compound, symmetry, method, remark, result
Ag4MgSr, F-43m, DFT (r2SCAN), -, bulk modulus B 62 GPa
ZrMnAu4, P4/mmm, DFT (r2SCAN), -, intensity reflection coefficient at 450 nm 48 %; intensity reflection coefficient at 550 nm 47 %; intensity reflection coefficient at 633 nm 48 %; intensity reflection coefficient at 650 nm 48 %
S2Te3Y6Zn, C2/m, r2SCAN+rVV10, -, average QTAIM charge of Y 1.67 e; average QTAIM charge of Zn -2.27 e; average QTAIM charge of Te -1.46 e; average QTAIM charge of S -1.69 e
Cs2F12KSc3, R-3m, DFT (r2SCAN), -, EFG Vzz (Cs) -2.36 ×10²¹ V/m²; EFG asymmetry (Cs) 0.00; Cs NQCC (absolute value) 0.196 MHz; highest Cs NQR frequency 0.042 MHz; EFG Vzz (K) 2.80 ×10²¹ V/m²; EFG asymmetry (K) 0.00
CeFe2Br8, C2/m, r2SCAN+U+rVV10 shifted to the HSE06 gap, -, "theoretical absorption onset relative to the band gap 0.03 eV; E_onset (direct absorption, α = 10/μm) 0.79 eV; direct absorption coefficient at 589 nm 5.4 per μm; η_max of an ideal 0.5 μm thick solar cell (direct transitions only) 15.0 %"
AuCa4InN2, Amm2, DFT (r2SCAN), "metallic, and in good metals electrons carry most of the heat", bulk modulus divided by modulus of rigidity 2.13; longitudinal sound velocity 4.21 km s⁻¹; transverse sound velocity 2.26 km s⁻¹; average elastic wave velocity vm 2.53 km s⁻¹; Debye characteristic temperature 273 K; minimal lattice thermal conductivity (k_min) 0.64 W m-1 K-1
AsBa5Ga2, I4/mcm, DFT (r2SCAN), -, 11 component of the elastic stiffness tensor in Voigt notation 43.3 GPa; 12 component of the elastic stiffness tensor in Voigt notation 16.9 GPa; 13 component of the elastic stiffness tensor in Voigt notation 17.4 GPa; 33 component of the elastic stiffness tensor in Voigt notation 31.3 GPa; 44 component of the elastic stiffness tensor in Voigt notation 13.9 GPa; 66 component of the elastic stiffness tensor in Voigt notation 17.6 GPa
La3O12Sc5, Ia-3d, DFT (r2SCAN), -, average QTAIM charge of La 2.17 e; average QTAIM charge of Sc 2.04 e; average QTAIM charge of O -1.39 e
MgPdSr, P-62m, DFT (r2SCAN), -, ε′(633 nm) -11; imaginary part of the dielectric function at 633 nm 7.6
NaCrP2O7, P21/c, r2SCAN+U, -, electron effective mass 6.70 m_e
Yb2GeS4, P21/m, r2SCAN + SOC, -, r²SCAN bandgap including SOC 0.00 eV
ZrNb4Mn5, P4/mmm, DFT (r2SCAN), -, small-sphere absorption in water over the 400–700 nm range 9.6 μm²/μm³; small-sphere absorption in water over the 700–1350 nm range 3.5 μm²/μm³